{"compound": "cubic CuRhMo6", "space_group": "Pm-3", "method": "HISS", "density of states within about 0.2 eV of the Fermi level [states/eV per atom]": 0.835}
{"compound": "rhombohedral W4Ta", "space_group": "R-3m", "method": "DFT (LDA)", "density of states within about 0.2 eV of the Fermi level [states/eV per atom]": 0.386}
{"compound": "MgZrFe4", "space_group": "F-43m", "method": "DFT (LDA)", "density of states within about 0.2 eV of the Fermi level [states/eV per atom]": 0.892, "spin polarisation near the Fermi level [%]": 8.89, "largest spin moment on one atom [μB]": 1.599}
{"compound": "rhombohedral NiAlF6", "space_group": "R-3", "system": "same cell size and shape as CrNiF6", "method": "DFT-PBEsol", "remark": "doubtful: two programs disagree under PBEsol", "density of states within about 0.2 eV of the Fermi level [states/eV per atom]": 0.796, "spin polarisation near the Fermi level [%]": -91.17, "largest spin moment on one atom [μB]": 2.099}
{"compound": "tetragonal HgW8", "space_group": "I4/mmm", "method": "mTASK", "density of states within about 0.2 eV of the Fermi level [states/eV per atom]": 0.624}
{"compound": "hexagonal Ru3W", "space_group": "P63/mmc", "method": "r²SCAN+SOC", "density of states within about 0.2 eV of the Fermi level [states/eV per atom]": 1.036}
{"compound": "TaRhAu2", "space_group": "P4/mmm", "system": "on the lattice of TaRhNi2", "method": "DFT-PBEsol", "density of states within about 0.2 eV of the Fermi level [states/eV per atom]": 1.117, "mean Fermi velocity [10⁵ m/s]": 2.655, "Drude plasma energy (mean over directions) [eV]": 4.998, "Drude plasma energy (in the basal plane) [eV]": 4.986, "Drude plasma energy (along c) [eV]": 5.022, "resistivity times mean free path, ρλ (mean over directions) [10⁻¹⁶ Ω m²]": 7.499}
{"compound": "Y2C electride", "space_group": "R-3m", "system": "+4.5% shear strain between [11-20] and [1-100]", "method": "DFT-r2SCAN", "density of states within about 0.2 eV of the Fermi level [states/eV per atom]": 0.753, "mean Fermi velocity [10⁵ m/s]": 2.372, "energy relative to the unstrained cell [meV/atom]": 7.508, "shear stress [GPa]": 2.317}
{"compound": "BaZnGa2Al", "space_group": "I-4m2", "system": "-1% uniaxial strain along [001]", "method": "r²SCAN+SOC", "density of states within about 0.2 eV of the Fermi level [states/eV per atom]": 0.331, "energy relative to the unstrained cell [meV/atom]": 0.423, "uniaxial stress, positive in tension [GPa]": -0.700}
{"compound": "MgPd2Zn3", "space_group": "P6/mmm", "method": "HISS+SOC", "density of states within about 0.2 eV of the Fermi level [states/eV per atom]": 0.297}
{"compound": "tetragonal Co2BaSi2", "space_group": "I4/mmm", "method": "DFT (LDA)", "density of states within about 0.2 eV of the Fermi level [states/eV per atom]": 0.418}
{"compound": "tetragonal Ga4PtZn3", "space_group": "P4/mmm", "method": "DFT-PBEsol", "density of states within about 0.2 eV of the Fermi level [states/eV per atom]": 0.375}